Computed values

At the B3LYP-D4/C-PCM with no outer waters level, [TiCl(OH)(H2O)4]²⁺ in aqueous solution (octahedral, singlet) shows a bond distance R(Ti–Cl) of 2.256 Å, a titanium–hydroxide bond length of 1.723 Å, a minimum Ti–O(H2O) bond distance of 2.031 Å and a longest Ti–water bond distance of 2.127 Å.